First-principles data

MgTi$_4$InC$_2$ (P-6m2), point defect Pb$_{\mathrm{Mg}}$, 1 of 4 replaced by r2SCAN meta-GGA → electronic density of states near the Fermi level (within about 0.4 eV) 0.489 states/eV per atom
NaCl-type CdSe, point defect Te$_{\mathrm{Cd}}$, 1 of 16 replaced by OFR2 → electronic density of states near the Fermi level (within about 0.4 eV) 0.152 states/eV per atom
MnCu$_6$Ga (Amm2) by r2SCAN meta-GGA → electronic density of states near the Fermi level (within about 0.4 eV) 0.333 states/eV per atom, largest on-site spin moment 4.049 μ_B
Nb4InSiC2 (P-6m2), neutral In vacancy, 32-atom cell by r2SCAN meta-GGA → electronic density of states near the Fermi level (within about 0.4 eV) 0.467 states/eV per atom
β-ZrSi (Cmcm), Ge substituting for Si, 1 in 12 by HSE06 hybrid DFT → electronic density of states near the Fermi level (within about 0.4 eV) 0.265 states/eV per atom
Cd$_2$SnGeAs$_4$ (P-42m) by vdW-DF3-opt1 → electronic density of states near the Fermi level (within about 0.4 eV) 0.218 states/eV per atom
ZrNb$_2$N$_3$ (P-6m2), neutral point defect Va$_{\mathrm{N}}$ (site 1 of 3), cell size N$_{atoms}$ = 48 by HSE12s → electronic density of states near the Fermi level (within about 0.4 eV) 0.272 states/eV per atom
Ni3Cu (C2/m) by r2SCAN meta-GGA → electronic density of states near the Fermi level (within about 0.4 eV) 0.970 states/eV per atom, spin polarization near E$_F$ -68.09 %, largest on-site spin moment 0.704 μ_B